Li3AuO3 in No. 136, 197Au Mössbauer effect; DFT (r2SCAN); quadrupole splitting (Au) 1.35 mm/s; field gradient Vzz (Au) 12.2 ×10²¹ V/m²; field gradient's asymmetry (Au) 0.55
TiPt in No. 62; DFT (r2SCAN); field gradient Vzz (Pt) 20.1 ×10²¹ V/m²; field gradient's asymmetry (Pt) 0.01
KAuTe in Pmma; r²SCAN+rVV10; field gradient Vzz (Au) -40.3 ×10²¹ V/m²; field gradient's asymmetry (Au) 0.56
La2MnSb4 in No. 115; r²SCAN with spin–orbit coupling; orbital moments (spins along c, La) -0.007 μB; orbital moments (spins along c, Mn) 0.025 μB; orbital moments (spins along a, Mn) 0.025 μB
Ba4Ag3Au in No. 6, 197Au Mössbauer effect; DFT (r2SCAN); quadrupole splitting (Au) 1.45 mm/s; field gradient Vzz (Au) 13.3 ×10²¹ V/m²; field gradient's asymmetry (Au) 0.43
Y2Rh3PtGa4 in No. 115; DFT (r2SCAN); field gradient Vzz (Pt) 17.8 ×10²¹ V/m²; field gradient's asymmetry (Pt) 0.00
Co2Rh3Pd in Cmcm; r²SCAN with spin–orbit coupling; orbital moments (spins along a, Pd) 0.022 μB; orbital moments (spins along b, Pd) 0.022 μB
Mg2IrAu in No. 123, 197Au Mössbauer effect; DFT (r2SCAN); quadrupole splitting (Au) -2.59 mm/s; field gradient Vzz (Au) -24.4 ×10²¹ V/m²; field gradient's asymmetry (Au) 0.00
K(O2)4 in No. 1; r²SCAN+rVV10 shifted to the HSE06 gap; direct absorption at 589 nm 14 per μm
RbCeHg2I8 in P-1; r²SCAN+U; field gradient Vzz (Hg) -30.8 ×10²¹ V/m²; field gradient's asymmetry (Hg) 0.87
ordered Mg0.75Zn0.25Te in No. 215, V_Mg; hybrid DFT (HSE06) (remark: further charges may be stable); transition level above valence band (+3/+2) 0.03 eV
Cs2NaAu2 in No. 15, 197Au Mössbauer effect; DFT (r2SCAN); quadrupole splitting (Au) -1.88 mm/s; field gradient Vzz (Au) -16.1 ×10²¹ V/m²; field gradient's asymmetry (Au) 0.79
amorphous N-Si (42.9 at.% Si, balance N), Au_i, site average; hybrid DFT (HSE06) (remark: this method missed its lab check in oxides; a learned potential made the glass; only 3 of 6 sites gave a value); vertical level above valence band (charge +3 to +2) 0.44 eV; vertical level below conduction band (charge +3 to +2) 3.72 eV
vertical PbFI/BiClTe heterostructure of monolayers; r²SCAN+rVV10 with HSE06 band edges; electron barrier from the lower sheet into the upper 0.329 eV
B3AsO6 in C2; DFT (r2SCAN); vibrational entropy (50 K) 10 J/(mol K)
CaRhPtSi2 in No. 119; DFT (r2SCAN); field gradient Vzz (Pt) -1.85 ×10²¹ V/m²; field gradient's asymmetry (Pt) 0.00; field gradient Vzz (Si) -0.57 ×10²¹ V/m²; field gradient's asymmetry (Si) 0.21
amorphous Si-N (30 at.% N, balance Si, density 2.268 g/cm³); DFT (r2SCAN) (remark: a learned potential made the glass); static dielectric constant 12.547
ZrTaFe2 in No. 123; r²SCAN with spin–orbit coupling; orbital moments (spins along c, Fe) 0.027 μB
Hf3SiO8 in No. 121, Al_Hf, 4d (0, 0.5, 0.25), growth limit minimizing the defect's ΔH_f; r²SCAN with HSE06 band edges; formation energy with Fermi level at valence band top (charge 0) 1.97 eV; formation energy with Fermi level at valence band top (charge -1) 2.93 eV
ordered AgGa0.5Al0.5Te2 in No. 82; r²SCAN+rVV10 and r²SCAN; hole polaron mass 0.36 m_e
InW2O2F6 in Cm; r²SCAN+U; magnetisation 0.21 T; spin polarisation at Fermi level 100 %
CrPSe3 in No. 11; DFT (r2SCAN); Curie temperature 115 K; mean field temperature 205 K; Curie Weiss temperature 205 K; magnon bandwidth 63 meV; spin wave stiffness 84 meV Å²; exchange stiffness 0.90 pJ/m
GeVO4 in I-4, at 600 K; r²SCAN+U; median speed (heat carriers) 2.7 km/s
Y3Au3Sb4 in No. 220, C_Sb; hybrid DFT (HSE06) (remark: further charges may be stable); transition level above valence band (+1/-1) 0.76 eV; transition level below conduction band (+1/-1) 0.21 eV